Zn on the Cu site at the (112)[1-10] symmetric tilt grain boundary in θ-CuAl<sub>2</sub>, Cu substitutional site, 0.2 Å off the boundary plane, 1 solute/0.83 nm² by r²SCAN (remark: not checked against measurements) → segregation energy from a substitutional site in bulk CuAl2 (negative if bound) 0.08 eV